DFT results

[r²SCAN+U] ScTaVO6 in P42nm: local magnetic moment on V = 0.82 μB
[r2SCAN] tetragonal Ba4Sr3Zn in #123: local magnetic moment on Zn = 0.13 μB
[r2SCAN] tetragonal Al2EuGa2 in #139: local magnetic moment on Eu = 6.84 μB
[r2SCAN] orthorhombic Co2Ge (dicobalt germanide) in #62: local magnetic moment on Ge = -0.04 μB
[r²SCAN+U] In3PuCl6 in P21/c: local magnetic moment on Pu = 4.72 μB
[r²SCAN+rVV10] orthorhombic CuMnSrTe3 in #63: local magnetic moment on Cu = -0.05 μB, local magnetic moment on Mn = 4.24 μB
[r²SCAN+U] NiCoTeO6 in P42nm: local magnetic moment on Ni = 1.53 μB, local magnetic moment on Co = 1.45 μB
[r²SCAN+rVV10] tetragonal LiRbSe5U2 in #140: local magnetic moment on U = 2.00 μB
[r2SCAN] triclinic CuNi7Rh2 in #2: local magnetic moment on Rh = 0.74 μB, local magnetic moment on Cu = 0.06 μB
[r2SCAN] YbGeF7 in P21: local magnetic moment on Yb = 0.97 μB
[r²SCAN+rVV10] monoclinic Ag2Cl8NaTe in #10: local magnetic moment on Ag = 0.21 μB
[r2SCAN] monoclinic LaMnOTe2 in #12: local magnetic moment on O = 0.04 μB
[r²SCAN+rVV10] monoclinic Cl6PuSc in #12: local magnetic moment on Pu = 4.69 μB
[r²SCAN+U] trigonal F6SrVZn in #149: local magnetic moment on V = 2.28 μB
[r2SCAN] hexagonal EuLuN7Si4 in #186: local magnetic moment on Eu = 6.86 μB
[r2SCAN] monoclinic AmNbO6Sr2 in #14: local magnetic moment on Am = 5.34 μB, local magnetic moment on Nb = 0.04 μB
[r²SCAN+U] monoclinic Ca3EuO12V4 in #6: local magnetic moment on Eu = 6.27 μB
[r2SCAN] monoclinic BaCa4Rh in #15: local magnetic moment on Ba = 0.20 μB, local magnetic moment on Rh = 0.09 μB
[r²SCAN+rVV10] trigonal Br6CsNaNb in #163: local magnetic moment on Nb = 0.70 μB
[r²SCAN+U+rVV10] cubic I6MnRb2 in #225: local magnetic moment on Mn = 4.13 μB, local magnetic moment on I = -0.14 μB
[r2SCAN] K2ReF8 in Pnma: local magnetic moment on Re = 0.49 μB
[r²SCAN+U] tetragonal CrMg6NiO8 in #123: local magnetic moment on Ni = 1.49 μB, local magnetic moment on Cr = 3.00 μB
[r2SCAN] monoclinic Ag2F8SrTl in #10: local magnetic moment on Ag = 0.33 μB
[r2SCAN] tetragonal Co2In2PtSc5 in #127: local magnetic moment on Co = 0.77 μB
[r2SCAN] rhombohedral Cd2NaO6Pu in #146: local magnetic moment on Pu = 1.20 μB
[r²SCAN+U] triclinic CoCsO8Se2 in #2: local magnetic moment on Co = 3.07 μB
[r2SCAN] GdTaSi in P4/nmm: local magnetic moment on Gd = 7.28 μB, local magnetic moment on Ta = -0.04 μB, local magnetic moment on Si = -0.06 μB
[r2SCAN] FeRuPtAl in F-43m: local magnetic moment on Fe = 3.36 μB, local magnetic moment on Ru = 0.92 μB, local magnetic moment on Pt = 0.30 μB
[r2SCAN] Hf5MnSb2 in I4/mcm: local magnetic moment on Mn = 2.62 μB
[r2SCAN] TlCeP2S6 in P21/c: local magnetic moment on Ce = 1.00 μB
[r²SCAN+rVV10] monoclinic Bi3MnSe6 in #11: local magnetic moment on Mn = 3.91 μB
[r2SCAN] CeYSeS in R3m: local magnetic moment on Ce = 1.05 μB